DFT results

Formula	System	Theory	Remark	Result
bond scission of adsorbed CH3CH2O that gives CH3CHO* and H* on molybdenum (110)	-	RPBE//rev-vdW-DF2	-	activation barrier relative to the adsorbed reactant 0.93 eV
bond scission of adsorbed CH3CH2CH3 that gives CH3CH2CH2* and H* on rhodium (211)	-	r²SCAN+rVV10//rev-vdW-DF2	the same calculation in rev-vdW-DF2 missed its lab check; the slab's lower magnetic state isn't used	activation barrier relative to the adsorbed reactant 0.53 eV; transition-state level on the energy profile, with the gas-phase reactant as zero -0.23 eV
cleavage of oxygen from surface-bound HCHO, with CH2 and O both staying adsorbed, on Mo5Si3(110) terminated by silicon	-	r²SCAN+rVV10//rev-vdW-DF2	the same calculation in rev-vdW-DF2 missed its lab check	activation barrier relative to the adsorbed reactant 1.17 eV; transition-state level on the energy profile, with the gas-phase reactant as zero -0.96 eV
reaction Ru(CH2CHCHCH2)(PhEt)* → Ru(PhEt)* + CH2CHCHCH2* on Ru(0001) precovered with 7.5 NH per nm²	1.59 nm² cell, PhEt: ethylbenzene	rev-vdW-DF2	this method missed its lab check on clean surfaces' barriers; a lower path may have been missed; only an estimate, as no saddle converged	activation barrier relative to the adsorbed reactant 1.52 eV; transition-state level on the energy profile, with the gas-phase reactant as zero 0.43 eV
the reaction Cu(acac)2* → Cu(acac)* + acac* on Al-terminated θ-CuAl2(001) precovered with 1.6 acac per nm²	1.83 nm² cell, acac: acetylacetonate	RPBE//rev-vdW-DF2	the surface itself rearranges; the layer rearranges into a higher form than its reference, and a lower one may exist; it may split as it lands; the barrier may be far too high, as the path may not begin at the reactant's lowest pose; the saddle has no imaginary mode on a rigid slab	activation barrier relative to the adsorbed reactant 0.84 eV
reaction cyclo[C(CF3)CHC(CF3)OSiHO]* → SiHOC(CF3)(CHC(CF3)(O))* on Ir(211)	-	RPBE//rev-vdW-DF2	-	activation barrier relative to the adsorbed reactant 0.75 eV
reaction Rh(CH2CHCH2)2* → Rh(CH2CHCH2)* + CH2CHCH2* on Si-terminated MnP-type RhSi(011) (axes b < a < c)	-	optB88-vdW//rev-vdW-DF2	the same calculation in rev-vdW-DF2 missed its lab check	activation barrier relative to the adsorbed reactant 0.44 eV
bond scission of adsorbed CHC(CF3)O that gives CHC(CF2)O* and F* on copper (111)	-	rev-vdW-DF2	this method missed its lab check	activation barrier relative to the adsorbed reactant 0.99 eV
the reaction WO(CH3)F3* → WOF3* + CH3* on W(110)	-	optB88-vdW//rev-vdW-DF2	the same calculation in rev-vdW-DF2 missed its lab check	activation barrier relative to the adsorbed reactant 0.61 eV
the reaction HCO* → CO* + H* on Al/Ir-terminated IrAl(110)	-	rev-vdW-DF2	this method missed its lab check	activation barrier relative to the adsorbed reactant 0.82 eV
surface step cyclo[CH2CH2CH2CH2CH2CH2]* → cyclo[CH2CH2CH2CH2CH2CH]* + H* on the Ru/Si-terminated CsCl-type RuSi(110) surface	-	RPBE//rev-vdW-DF2	the reactant is unbound in this method, so this means little	activation barrier relative to the adsorbed reactant 1.30 eV
the reaction TiBr2* → TiBr* + Br* on N/Ti-terminated TiN(100)	-	r²SCAN+rVV10//rev-vdW-DF2	the same calculation in rev-vdW-DF2 missed its lab check	activation barrier relative to the adsorbed reactant 1.35 eV
reaction CN* → C* + N* on Al/Ni-terminated NiAl(110) precovered with 10.7 O per nm²	A = 0.94 nm²	RPBE//rev-vdW-DF2	the surface itself rearranges	activation barrier relative to the adsorbed reactant 2.34 eV; reverse barrier referenced to the products adsorbed separately 2.12 eV; transition-state energy relative to that on the clean surface, both referenced to the gas phase 0.60 eV
cleavage of chlorine from surface-bound SiClCH2CHCH2, with SiCH2CHCH2 and Cl both staying adsorbed, on CoSi2(111) terminated by silicon	-	rev-vdW-DF2	this method missed its lab check; the saddle has no imaginary mode on a rigid slab	activation barrier relative to the adsorbed reactant 0.91 eV
cleavage of hydrogen from surface-bound CH3NH2, with CH3NH and H both staying adsorbed, on Al3Ti(110) terminated by aluminum	-	optB88-vdW//rev-vdW-DF2	the same calculation in rev-vdW-DF2 missed its lab check	activation barrier relative to the adsorbed reactant 1.19 eV; transition-state level on the energy profile, with the gas-phase reactant as zero 0.13 eV
the reaction SiF4* → SiF3* + F* on Ni-terminated δ-Ni2Si(100) (axes b < a < c)	-	rev-vdW-DF2	this method missed its lab check	activation barrier relative to the adsorbed reactant 0.87 eV; transition-state level on the energy profile, with the gas-phase reactant as zero 0.61 eV
reaction Ti(N(CH3)2)2* → Ti(CH3NCH2)(N(CH3)2)* + H* on Si-terminated C49-TiSi2(021) (axes a < c < b)	-	RPBE//rev-vdW-DF2	the barrier may be too low, as DFT didn't follow the whole path	activation barrier relative to the adsorbed reactant 1.09 eV
bond-breaking step that turns adsorbed CH3CH2CH2CH2 into adsorbed CH3CH2CH2CH plus hydrogen adatom on Co/Si-terminated CoSi(100)	-	optB88-vdW//rev-vdW-DF2	the same calculation in rev-vdW-DF2 missed its lab check	activation barrier relative to the adsorbed reactant 0.57 eV
elementary step cyclo[CH2CH2CH2CH2CH]* → cyclo[CH2CH2CH2CHCH]* + H* on the Ni/Si-terminated NiSi(111) surface	-	r²SCAN+rVV10//rev-vdW-DF2	the same calculation in rev-vdW-DF2 missed its lab check	activation barrier relative to the adsorbed reactant 1.36 eV
cleavage of iodine from surface-bound TaI5, with TaI4 and I both staying adsorbed, on Al3Ta(110) terminated by aluminum	-	rev-vdW-DF2	this method missed its lab check	activation barrier relative to the adsorbed reactant 0.12 eV; transition-state level on the energy profile, with the gas-phase reactant as zero -2.57 eV
reaction AlH(N(CH3)3)* → AlH* + N(CH3)3* on Al-terminated γ-TiAl(110)	-	RPBE//rev-vdW-DF2	-	activation barrier relative to the adsorbed reactant 0.27 eV
the reaction SiH2Cl2* → SiHCl2* + H* on Si-terminated NbSi2(10-12)	-	rev-vdW-DF2	this method missed its lab check	activation barrier relative to the adsorbed reactant 0.02 eV; transition-state level on the energy profile, with the gas-phase reactant as zero -0.92 eV
scission of surface-bound CH3CH(CH3)NCCHNC(C)CH3 into surface-bound CH3CH(CH3)NCCHN and CH3CC on the Al/Co termination of CoAl(110)	-	optB88-vdW//rev-vdW-DF2	the same calculation in rev-vdW-DF2 missed its lab check; the program warned about an electronic state	activation barrier relative to the adsorbed reactant 0.85 eV
Ta(NH2)Cl* dissociation into TaCl* + NH2* on the nitrogen-terminated (10-11) surface of ε-TaN	-	optB88-vdW//rev-vdW-DF2	the same calculation in rev-vdW-DF2 missed its lab check	activation barrier relative to the adsorbed reactant 0.67 eV
the reaction Sc(N(CH3)2)2* → Sc(CH3NCH2)(N(CH3)2)* + H* on Al/Sc-terminated Al3Sc(111)	-	RPBE//rev-vdW-DF2	-	activation barrier relative to the adsorbed reactant 0.94 eV
bond scission of adsorbed CHCOH that gives CHCO* and H* on cobalt (0001)	-	RPBE//rev-vdW-DF2	-	activation barrier relative to the adsorbed reactant 1.06 eV; transition-state level on the energy profile, with the gas-phase reactant as zero -1.29 eV
formation of C* and CCCCC* from open-chain C6* on the Al-terminated RuAl(100) slab	chain-C6: a chain of bare carbon atoms	rev-vdW-DF2	this method missed its lab check	activation barrier relative to the adsorbed reactant 1.64 eV
bond scission of adsorbed CH2NHCHC that gives CHNHCHC* and H* on nickel (111)	-	RPBE//rev-vdW-DF2	-	activation barrier relative to the adsorbed reactant 0.54 eV
surface reaction CH3NH2* → CH2NH2* + H* on the Si-terminated PtSi(011) surface (axes b < a < c)	-	rev-vdW-DF2	this method missed its lab check; the barrier may be too low, as DFT didn't follow the whole path; a much lower path may exist	activation barrier relative to the adsorbed reactant 1.54 eV; transition-state level on the energy profile, with the gas-phase reactant as zero 0.04 eV